DFT results

Q: What does r2SCAN meta-GGA give for NiAl on CdZnTe2(001)?
A: The interface energy is 1.38 J/m².

Q: What does r2SCAN meta-GGA give for a crystalline Hf₃WC₄/a-Al₂O₃ gate stack, with 2 O/nm² at the interface (remark: a learned potential made the glass)?
A: The work function of the parted electrode is 5.279 eV and the unrelaxed work of separation is 3.057 J/m².

Task: estimate the r2SCAN with HSE06 band edges result for a V₃Mo/a-Al₂O₃ gate stack (remark: a learned potential made the glass; doubtful).
Answer: hole barrier 4.452 eV

Q: What does r2SCAN meta-GGA give for a W/GaN(0001) Schottky junction?
A: The interface energy is 2.08 J/m².

Q: What does r2SCAN+rVV10 with HSE06 band edges give for the Ru(112̄0)/1L SnS₂ junction (remark: the sheet didn't stay whole; this method failed a lab check: a barrier's change between two contacts, against spectra)?
A: The electron barrier is 0.617 eV and the hole barrier is 1.847 eV.

Task: estimate the r2SCAN+rVV10 with HSE06 band edges result for the P4̄2m AgIn₅Se₈(001)/Fd3̄m Si(100) heterojunction.
Answer: valence offset (film less substrate) -0.28 eV and conduction offset (film less substrate) -0.21 eV

Task: estimate the r2SCAN+rVV10 result for Ia3̄ Lu₂O₃(110) deposited on F4̄3m CdS(110).
Answer: work of separation 0.79 J/m², shortest distance across 2.22 Å and interface dipole -1.59 eV

Task: estimate the r2SCAN+rVV10 with HSE06 band edges result for a ZrSe₂/PdSe₂ heterobilayer.
Answer: electron barrier from the lower sheet into the upper -1.142 eV

Task: estimate the r2SCAN+rVV10 with HSE06 band edges result for Im-3m K(110) on R3m MoS2(0001) (remark: this method failed a lab check: a barrier's change between two metals on one substrate).
Answer: electron barrier 0.37 eV and hole barrier 1.04 eV

Task: estimate the r2SCAN+rVV10 with HSE06 band edges result for the R3̄m Th₃N₄(011̄5)/Pnma Bi₂S₃(100) heterojunction.
Answer: valence offset (film less substrate) 1.45 eV

Task: estimate the r2SCAN+rVV10 with HSE06 band edges result for the Hf(0001)/1L InSe junction (remark: the sheet didn't stay whole; this method failed a lab check: a barrier's change between two contacts, against spectra).
Answer: electron barrier 0.793 eV and hole barrier 1.619 eV

Task: estimate the r2SCAN+rVV10 result for monolayer WS2 on CuZn(110).
Answer: unrelaxed work of separation 0.503 J/m², spacing 2.601 Å, work function of the contact 4.743 eV and change of vacuum level on adding the sheet -0.335 eV

Q: What does HSE06 hybrid DFT give for P in place of Ge or Si at the interface of NiSi0.5Ge0.5(10-1) on Si0.5Ge0.5(111) (1.88×10¹⁴ per cm²) (remark: an idealized interface; the same calculation in r2SCAN failed its lab check)?
A: The energy relative to the main interface site (in place of Ge, in the interior of Si0.5Ge0.5) is 1.48 eV, the energy relative to the main interface site (in place of Si, in the third atomic layer of Si0.5Ge0.5) is 1.25 eV, the energy relative to the main interface site (in place of Ge, in the first atomic layer of NiSi0.5Ge0.5) is 0.00 eV and the energy relative to the main interface site (in place of Ge, in the interior of NiSi0.5Ge0.5) is 0.73 eV.

Q: What does r2SCAN with HSE06 band edges give for an ErBi/InGaP₂(001) Schottky junction (remark: this method failed its lab check; 4f levels left out)?
A: The electron barrier is 0.74 eV and the hole barrier is 0.99 eV.

Q: What does r2SCAN+rVV10 give for R3c BiFeO₃(112̄0) deposited on P4̄m2 Si₃Ge(112) [diamond structure (110)]?
A: The work of separation is 2.54 J/m², the shortest distance across is 1.65 Å and the interface dipole is -0.28 eV.

Task: estimate the HSE06+SOC result for Ge/GaAs0.9375Sb0.0625 on Ge(110).
Answer: hole barrier from the first layer into the second 0.463 eV, computed first layer's gap 0.716 eV and computed second layer's gap 1.147 eV

Q: What does r2SCAN meta-GGA give for a LaCu₂/Si(110) Schottky junction?
A: The interface energy is -0.35 J/m².

Q: What does HSE06+SOC give for the interface of AlP0.8125As0.1875 with Ga0.875In0.125P, coherently strained to (001)-oriented Ga0.875In0.125P?
A: The electron barrier from the first layer into the second is 0.536 eV, the hole barrier from the first layer into the second is -0.471 eV, the computed first layer's gap is 2.133 eV and the computed second layer's gap is 2.197 eV.

Task: estimate the r2SCAN with HSE06 band edges result for a largely disordered Ba₃Ni/a-HfO₂ gate stack, with 4.5 O/nm² at the interface (remark: a learned potential made the glass; doubtful).
Answer: hole barrier 4.659 eV

Q: What does r2SCAN+rVV10 give for Fm-3m Al(100) on F-43m BN(110)?
A: The shortest distance across is 1.92 Å and the interface dipole is -1.03 eV.

Task: estimate the r2SCAN with HSE06 band edges result for an YTe/α-Ga₂O₃(0001) Schottky junction (remark: this method failed its lab check).
Answer: electron barrier -0.03 eV and hole barrier 4.65 eV

Q: What does r2SCAN+rVV10 give for F4̄3m GaN(100) deposited on P4̄m2 HgCdTe₂(001) [zincblende (100)]?
A: The work of separation is 1.81 J/m², the shortest distance across is 2.10 Å and the interface dipole is 2.44 eV.

Task: estimate the r2SCAN+rVV10 result for PdCoO₂(011̄2) covered by Al₃Sc(111) (remark: this method failed its lab check).
Answer: work of separation 3.05 J/m², work of adhesion (at most twice the metal's surface energy) 3.00 J/m² and contact angle 0 degrees

Q: What does r2SCAN+rVV10 give for Pm3̄m PbTiO₃(100) deposited on Fm3̄m LiBr(100)?
A: The work of separation is 0.81 J/m², the shortest distance across is 2.19 Å and the interface dipole is -1.46 eV.